DFT results

Q: What does DFT (PBEsol) give for orthorhombic Ca4PbBi2O2 (Pmm2) (remark: doubtful)?
A: The average high-frequency dielectric constant is 15.52 and the static refractive index n(0) averaged over directions is 3.940.

Q: What does DFT (PBEsol) give for orthorhombic K2S3 (Cmc2_1) (uniaxially strained by +2.4% along [100]) (remark: doubtful)?
A: The average high-frequency dielectric constant is 4.305 and the static refractive index n(0) averaged over directions is 2.075.